{"compound": "clean Si(001)-(2×1) surface", "system": "reaction PH3(g) → PH2* + H* (dissociative adsorption) at neighbouring atoms of two dimers in one row (bare Si and bare Si), 2.36 nm² surface cell", "method": "r²SCAN+rVV10", "zero-point vibrational contribution to the activation energy out of the adsorbed precursor state [eV]": -0.12, "zero-point energy correction to the transition-state energy relative to the separated reactants [eV]": -0.02, "ΔE_ZPE of adsorption, prior to reaction [eV]": 0.10}
{"compound": "α-cristobalite SiO2(101) surface with 4.9 single silanol groups/nm²", "system": "reaction O-SiHCl2* + H → O-SiCl2* + H2 (hydrogen abstraction by a radical; following O-H* + SiHCl3 → O-SiHCl2* + HCl; the grafted Si is bonded to one O of the surface), 1.63 nm² supercell", "method": "r²SCAN+rVV10", "ZPVE correction to ΔE‡ referenced to the adsorbed reactants [eV]": -0.03, "zero-point energy correction to the transition-state energy relative to the separated reactants [eV]": -0.02, "ΔE_ZPE of reaction, separated products minus separated reactants [eV]": 0.02}
{"compound": "H-terminated Si0.5Ge0.5(100)-(2×1) with one H per dimer atom", "system": "reaction Si-H* + Zr(NMe2)4 → Si-Zr(NMe2)3* + HNMe2 (ligand exchange on a hydrogen-ended surface), 1.22 nm² surface cell", "method": "r²SCAN+rVV10", "remark": "one random arrangement of the alloy", "zero-point vibrational contribution to the activation energy out of the adsorbed precursor state [eV]": -0.03, "zero-point energy correction to the transition-state energy relative to the separated reactants [eV]": -0.02, "ΔE_ZPE of adsorption, prior to reaction [eV]": 0.02, "ZPE contribution to the overall reaction energy, with reactants and products both at infinite separation [eV]": 0.11}